DFT results

r2SCAN predicts that Sn$_2$MnHf (#12) has a formation energy of -0.1 eV per atom. r2SCAN+rVV10 predicts that ZrGaBiO$_5$ (#139) has a formation energy of -2.3 eV per atom. As measured, HfO2 (phase not stated) has a formation enthalpy of -271.5 kcal/mol (298 K). r2SCAN+rVV10 predicts that rutile HfO$_2$ has a formation energy of -3.8 eV per atom. In experiments on TaC (cubic, Fm-3m), the formation enthalpy is -142.7 kJ/mol, or -0.7395 eV/atom (298 K). r2SCAN predicts that cubic TaC (NSP calculation) has a formation energy of -0.7 eV per atom. r2SCAN predicts that GaFe$_6$Ge (#225) has a formation energy of -0.1 eV per atom. r2SCAN+rVV10 predicts that ScSbN (#156) has a formation energy of -1.0 eV per atom. r2SCAN predicts that HfSi6 (Cmcm) has a formation energy of 0.2 eV per atom. PBEsol gives Mn2MoGe (Fm-3m) a formation energy of -0.1 eV per atom.